MACE-MPA-0 (machine-learned potential) predicts that a selenium dopant on an arsenic site in tetragonal BaGe$_2$As$_2$ (space group P4$_2$mc, No. 105) (1 in 16) has a substitution energy of -0.78 eV.
HSE06+D3(BJ) predicts that monoclinic Zr$_2$NbTe$_6$ (space group C2/m, No. 12) has an average DOS within approximately ±0.2 eV of the Fermi level of 0.389 states/eV per atom.
HSE06 predicts that BeAg2SiTe4 (space group I-4) has an atomic volume of 28.0 Å³/atom.
r2SCAN+rVV10 gives a neutral Pt vacancy in FePt (space group Pmma) (32-atom cell, Fe-rich) (remark: doubtful: it includes the strain energy of another functional's geometry) a formation enthalpy of 1.84 eV.
GAM gives tetragonal Na$_3$CrO$_4$(100) (space group I$\bar{4}$2m, No. 121) (12.5 Å film) a work function φ of 3.14 eV.
TM gives a neutral sodium-on-silver antisite in tetragonal NaAgF$_4$ (space group I4/mcm, No. 140) (24-atom cell, from the pure elements) (remark: doubtful: it includes the strain energy of another functional's geometry) a formation enthalpy of 0.31 eV.
r2SCAN predicts that a lead dopant on a tin site in orthorhombic ZnSnPSb (space group I2$_1$2$_1$2$_1$, No. 24) (1 in 8) has a substitution energy of 0.51 eV.
r2SCAN+SOC gives a neutral arsenic-on-phosphorus antisite in orthorhombic In$_2$BPAs$_2$ (space group Imm2, No. 44) (30-atom cell) an average DOS within approximately ±0.4 eV of the Fermi level of 0.063 states/eV per atom.